Within r²SCAN, a (0001) slab of hexagonal VSn$_{2}$ intermetallic (P6$_{4}$22, hexagonal) (4.9 Å thick film) is found to have a magnetic moment per atom of 1.16 μB per atom. A (110) film of MnFeAl2 (about 8 Å thick, with Ti for the outermost Al) was studied in GGA-PBEsol, where its magnetic moment per atom equals 0.58 μB per atom.